Computed values

Formula; Space group; Case; observed; Functional; Remark; Result
alpha-ThSi2-type lanthanum disilicide; -; In at the Si position (In_Si), 1 in every 20 substituted; -; DFT-r2SCAN; -; electronic density of states near the Fermi level (within about 0.4 eV) 0.440 states/eV per atom
PdPtTe2Se2; P3m1; neutral vacant Te site (Va_Te) (site 4 of 4), 36 atoms per supercell; -; DFT-PBEsol; -; electronic density of states near the Fermi level (within about 0.4 eV) 0.367 states/eV per atom
Ni5CuCoPt; I212121; -; -; DFT-PBE; -; "electronic density of states near the Fermi level (within about 0.4 eV) 1.357 states/eV per atom; spin polarization ratio near the Fermi energy -59.84 %; largest on-site spin moment 1.845 Bohr magnetons; formation energy referenced to the P4/mmm phases of PtCoNi6 and PtCoCu6 12.19 meV/atom"
Nb3Ta2ZrN6; Cm; -; -; DFT-PBEsol; -; electronic density of states near the Fermi level (within about 0.4 eV) 0.274 states/eV per atom
L11 PtPd; R-3m; -; -; DFT-PBE; doubtful; electronic density of states near the Fermi level (within about 0.4 eV) 1.539 states/eV per atom
Ga2AsSb; P3m1; neutral Ga-on-As antisite, 36-atom cell; -; DFT-r2SCAN; -; electronic density of states near the Fermi level (within about 0.4 eV) 0.183 states/eV per atom
VTiSi4; P21/m; -; -; DFT-r2SCAN; -; electronic density of states near the Fermi level (within about 0.4 eV) 0.428 states/eV per atom
VWS4; P-6m2; neutral interstitial H (H_i), 24 atoms per supercell; -; PBE+D3(BJ); -; "electronic density of states near the Fermi level (within about 0.4 eV) 0.286 states/eV per atom; spin polarization ratio near the Fermi energy -2.68 %; net spin magnetic moment per cell 0.488 Bohr magnetons; largest on-site spin moment 0.118 Bohr magnetons"
Pt2B; P63/mmc; -; -; DFT (LDA); -; electronic density of states near the Fermi level (within about 0.4 eV) 0.525 states/eV per atom
PdNiCo4Fe6; I4/mmm; -; -; PW91; -; "electronic density of states near the Fermi level (within about 0.4 eV) 0.779 states/eV per atom; spin polarization ratio near the Fermi energy -60.06 %; largest on-site spin moment 2.917 Bohr magnetons"
bcc strontium; -; -; Sr (α (A1), Fm-3m): shear modulus = 6.03 GPa (298 K), Young's modulus = 15.7 GPa (298 K); DFT-r2SCAN; -; "electronic density of states near the Fermi level (within about 0.4 eV) 1.359 states/eV per atom; G_VRH 3.34 GPa; isotropic Young's modulus in the Voigt–Reuss–Hill (VRH) scheme 9.06 GPa; elastic stiffness coefficient c11 10.71 GPa; elastic stiffness coefficient c12 10.34 GPa; elastic stiffness coefficient c44 10.26 GPa"
CuCoMn2Sb2; R3m; -; -; DFT-PBEsol; -; "electronic density of states near the Fermi level (within about 0.4 eV) 0.351 states/eV per atom; spin polarization ratio near the Fermi energy 60.38 %; largest on-site spin moment 3.718 Bohr magnetons"
Mo3W4N7; P-6m2; Nb at the Mo position (Nb_Mo) (site 2 of 2), Nb doping level: 11.1%; -; RPBE; -; electronic density of states near the Fermi level (within about 0.4 eV) 0.534 states/eV per atom
BeGeAs2; R3m; -; -; DFT-PBEsol; -; electronic density of states near the Fermi level (within about 0.4 eV) 0.081 states/eV per atom
TaSiC2; P3m1; Al substituting for Si (site 2 of 3), 1 in 12; -; DFT-r2SCAN; doubtful; electronic density of states near the Fermi level (within about 0.4 eV) 0.209 states/eV per atom
Cu; Fm-3m; neutral N interstitial, 27-atom cell; -; DFT-PBE; -; electronic density of states near the Fermi level (within about 0.4 eV) 0.297 states/eV per atom
ordered NbPSe0.75S0.25; C2; -; -; DFT-PBEsol; -; "electronic density of states near the Fermi level (within about 0.4 eV) 0.496 states/eV per atom; formation energy referenced to the Immm phases of NbPSe and NbPS 7.415 meV/atom"
InNbTiC; P-6m2; Cl at the C position (Cl_C), 1 in every 8 substituted; -; DFT-r2SCAN; -; electronic density of states near the Fermi level (within about 0.4 eV) 0.473 states/eV per atom
Zr2Al4C5; R-3m; -; -; DFT-PBEsol; -; electronic density of states near the Fermi level (within about 0.4 eV) 0.152 states/eV per atom
dhcp aluminum; P63/mmc; neutral monovacancy (Va_Al) (site 2 of 2), 48 atoms per supercell; -; DFT-PBE; -; electronic density of states near the Fermi level (within about 0.4 eV) 0.407 states/eV per atom
ordered Sn0.4Si0.1Ge0.5; Imm2; Sb at the Sn position (Sb_Sn) (site 2 of 4), Sb doping level: 12.5%; -; DFT-PBE; -; electronic density of states near the Fermi level (within about 0.4 eV) 0.187 states/eV per atom
AlWNbC; P-6m2; -; -; SCAN; -; electronic density of states near the Fermi level (within about 0.4 eV) 0.429 states/eV per atom
PtSnSe4; P-3m1; -; -; vdW-DF-C09; -; electronic density of states near the Fermi level (within about 0.4 eV) 0.226 states/eV per atom
CaC2-type lanthanum dicarbide; -; B at the C position (B_C), 1 in every 16 substituted; -; DFT-PBEsol; -; electronic density of states near the Fermi level (within about 0.4 eV) 0.308 states/eV per atom
Ni2PdTiSi4; Pm; Al at the Si position (Al_Si) (site 3 of 4), Al doping level: 25%; -; WC; -; electronic density of states near the Fermi level (within about 0.4 eV) 0.603 states/eV per atom
lithium zinc antimonide; Pmmn; Ge at the Sb position (Ge_Sb), doped with 12.5% germanium and biaxially strained by +0.5% in the (100) plane; -; DFT-PBE; -; electronic density of states near the Fermi level (within about 0.4 eV) 0.159 states/eV per atom
Ta2PdS6; C2/m; -; -; rev-vdW-DF2; -; electronic density of states near the Fermi level (within about 0.4 eV) 0.137 states/eV per atom
NiPd2CoGe4; Pm; -; -; DFT-PBE; -; electronic density of states near the Fermi level (within about 0.4 eV) 0.378 states/eV per atom
Hf2Ti3N5; C2/m; -; -; LAK; -; electronic density of states near the Fermi level (within about 0.4 eV) 0.379 states/eV per atom
TaMoS3Se; P3m1; neutral Ta vacancy, 24-atom cell; -; vdW-DF-C09; -; electronic density of states near the Fermi level (within about 0.4 eV) 0.305 states/eV per atom
Cu2ScN2I; P-6m2; neutral vacant Sc site (Va_Sc), 24 atoms per supercell; -; LAK; doubtful: a reported test of magnetic order or of stability may not show what is said of it; electronic density of states near the Fermi level (within about 0.4 eV) 0.518 states/eV per atom
PaSO; F-43m; -; -; DFT-PBEsol; -; "electronic density of states near the Fermi level (within about 0.4 eV) 1.509 states/eV per atom; max. Γ phonon freq. (computed cell) 369.7 cm-1"